First-principles data

Formula	Space group	Case	Functional	Remark	Isotropic ²⁷Al hyperfine coupling a [MHz]	Axial ²⁷Al hyperfine coupling b (A∥ = a + 2b) [MHz]
AlN	-	Ni_Al, charge -2, spin 1/2, about Cs symmetry, nucleus: Al with 4 N at 1.83 to 1.91 Å, 3.1 Å from the atom with the most spin, mean of 2 alike	HSE06	the isotropic part lacks core polarization	3.65	0.55
alpha-Al2O3	R-3c	C on O's site next to F on O's site, charge 0, spin 1/2, about C1 symmetry, nucleus: Al with 5 O at 1.88 to 2.06 Å and 1 C at 1.90 Å, 1.9 Å from the atom with the most spin	r²SCAN on HSE06 geometries	the isotropic part lacks core polarization	1.68	4.48